DFT results

## copper, (110) face, slab thickness = 5.0 Å
DFT (PBEsol) results
electronic density of states near the Fermi level (within about 0.2 eV): 0.350 states/eV per atom

## trigonal CaAl2Ge2 (space group P-3m1), (11-20) face, slab thickness = 6.3 Å
revPBE+D3(BJ) results
work function Φ: 3.94 eV

## monoclinic ordered GaAs0.8Sb0.2 (space group Cm), zinc replacing gallium (site 5 of 5), 1-in-15 replacement
r2SCAN+D3(BJ) results
theoretical largest energy gap near the Fermi level: 0.320 eV
theoretical gap between the highest occupied and lowest unoccupied levels: 0.000 eV

## TaNb2N3 (space group P-6m2), neutral N vacancy (next to 6 Nb), under +1.5% of biaxial strain in the (0001) plane, 24-atom cell, from the pure elements
DFT (PBEsol) results
ΔEf: 4.95 eV

## tetragonal divanadium nitride (space group I4_1/amd), (110) face, slab thickness = 4.2 Å
DFT (PBE) results
electronic density of states near the Fermi level (within about 0.2 eV): 1.157 states/eV per atom

## beta-silicon nitride
PBE0@PBE results
theoretical VBM–CBM gap: 6.48 eV
measured: Si3N4 (c (cubic), Fd-3m): band gap 4.8 eV

## zinc-blende Si0.5Ge0.5
DFT (PBEsol) results
length of lattice vector a: 5.539 Å

## monoclinic WTeMo2O12 (space group Cm)
DFT (PBEsol) results
remark: doubtful: the cell and its end members may not have kept one structure
mixing energy relative to WMoO6 and TeMoO6 in the Cmm2 structure: -0.508 meV per atom

## monoclinic Ga3Al3Sb3BiAs2 (space group Cm)
DFT (PBE) results
mixing energy relative to GaAlSbBi and GaAlSbAs in the R3m structure: -0.639 meV per atom

## rhombohedral YSc6N7 (space group R-3m)
DFT-LDA results
electronic density of states near the Fermi level (within about 0.4 eV): 0.046 states/eV per atom

## trigonal In2GaAs3 (space group P3m1), (11-20) face, slab thickness = 8.4 Å
HSE06+D3(BJ) results
theoretical minimum vertical band gap: 1.636 eV

## antifluorite rubidium selenide, (111) face, slab thickness = 4.6 Å
PBE+D3(BJ) results
valence band maximum below the vacuum level: 2.86 eV

## Ga3AlN3P (space group P3m1)
DFT (PBEsol) results
electronic density of states near the Fermi level (within about 0.4 eV): 0.065 states/eV per atom

## trigonal WMoSSe3 (space group P3m1), neutral missing tungsten atom, 24 atoms per supercell
DFT-LDA results
remark: doubtful
total spin moment ms of the cell: 0.310 μB
maximum atom-resolved spin moment: 0.051 μB

## orthorhombic Be2Zn3O5 (space group Imm2)
MACE-MPA-0+D3(BJ) (machine-learned potential) results
bulk modulus: 151 GPa

## Pb4SO3, 2D form
DFT (PBEsol) results
valence band maximum below the vacuum level: 4.24 eV